DFT results

Crystal	Symmetry	Case	Method	Volume [Å³ per atom]
AlCaIn	Imma	superlattice with a 1 + 1 repeat	PET-OMat-S (machine-learned potential)	24